* Cd6SSe2Te3 in C222: DD-r2SCANH computed maximum gap around the Fermi energy 1.408 eV, computed occupied-unoccupied gap 1.408 eV
* Ca4Sr2Ba in P3m1, neutral Ba vacancy (V_{Ba}), 28-atom supercell, referenced to the pure elements: r²SCAN defect formation energy 0.86 eV
* Cs2TaBr6 in Fm-3m, (110) surface, 3.8 Å film: PBEsol E_vac − EF 3.61 eV
* herzenbergite (SnS), substitutional Co impurity at the Sn site (Co_{Sn}), 1 out of 16: AM05 computed occupied-unoccupied gap 0.000 eV
* KMnSbCl6 in P312, neutral K interstitial, 27-atom cell: HSE06 computed maximum gap around the Fermi energy 2.446 eV, computed occupied-unoccupied gap 1.711 eV, total spin magnetic moment of the cell 14 μB, largest local magnetic moment (spin contribution) 4.562 μB
* GaS in C2/m, 2D slab, 3 layers thick: HSE06+D3(BJ) computed minimum direct band gap 2.941 eV, hole effective mass mh* harmonically averaged over directions 1.698 m₀; vs expt.: bulk GaS (P63/mmc): smallest direct gap 2.8 eV (298 K, approximate one-photon absorption edge)
* MoNb4Si3 in C2/c, substitutional W impurity at the Mo site (W_{Mo}), 1 out of 4: r²SCAN substitution energy E_sub 0.25 eV
* Al5Ga2InN8 in C222, neutral H interstitial defect (H_{i}), 32-atom supercell, referenced to the pure elements: WC (remark: doubtful: it includes the strain energy of another functional's geometry) defect formation energy 2.43 eV
* GaAl3Mn4Ge4 in I4mm: PET-OMat-S (machine-learned potential) cell volume per atom 14.9 Å³ per atom
* ZnHgS2 in I-42d: Stillinger-Weber (force field) cell volume per atom 22.3 Å³ per atom
* Mg6ZnIn2 in P-62m, Al substituting for Mg (12-fold site), 1 in 18: r2SCAN+SOC density of states within about 0.4 eV of the Fermi energy 0.344 states/eV per atom
* (110)-oriented PtCoIr2 surface in P4mm, 5.7 Å slab: vdW-DF-C09 (remark: doubtful) net magnetic moment μ 0.33 Bohr magnetons per atom
* Zr2MoGe2 in P4/mbm, (100) surface, 10.2 Å film: vdW-DF3-opt2 density of states within about 0.2 eV of the Fermi energy 0.871 states/eV per atom
* Ba2CuO3 in Immm, Ta substituting for Cu, 1 in 5: HSE06 density of states within about 0.4 eV of the Fermi energy 0.114 states/eV per atom
* (100)-oriented AlZn2Cu5 surface in I4/mmm, 5.6 Å slab: HSE06 computed E_gap 0.00 eV
* GaAuHf4N2 in P-6m2, substitutional Fe impurity at the Ga site (Fe_{Ga}), 1 out of 4: r²SCAN (remark: doubtful) substitution energy E_sub 1.82 eV
* ZnSnSeTe in Cm, neutral Zn vacancy (V_{Zn}), 36-atom supercell, referenced to the pure elements: PET-OMat-S (machine-learned potential) (remark: doubtful: it includes the strain energy of another functional's geometry) defect formation energy 0.96 eV
* NbTaSi2P2 in P4mm: r²SCAN a-axis length 3.426 Å, c-axis length 7.734 Å
* CsAsF4 in C2: PBEsol (remark: doubtful) hole effective mass mh* harmonically averaged over directions 5.737 m₀
* (10-10)-oriented BaO surface in P63/mmc, 3.9 Å slab: vdW-DF2 (remark: doubtful: it includes the strain energy of another functional's geometry) γ_surf 0.43 J m⁻²
* Bi2In2Sr2As in C2/m, neutral As vacancy (V_{As}), 28 atoms/cell: HSE06 density of states within about 0.4 eV of the Fermi energy 0.326 states/eV per atom
* La5PAs4 in Immm: PBEsol bulk elastic modulus 72 GPa
* Ni6PtMn5 in Pmmm, neutral O interstitial defect (O_{i}), 24 atoms/cell: PBEsol density of states within about 0.4 eV of the Fermi energy 1.041 states/eV per atom, spin polarization P close to the Fermi level 18.61 %, total spin magnetic moment of the cell 40.91 μB
* chalcopyrite AlCuSe2, substitutional As impurity at the Cu site (As_{Cu}), 1 out of 10: HSE06 computed maximum gap around the Fermi energy 1.704 eV, computed occupied-unoccupied gap 1.704 eV; vs expt.: undoped AlCuSe2 (chalcopyrite, I-42d): band gap 2.71 eV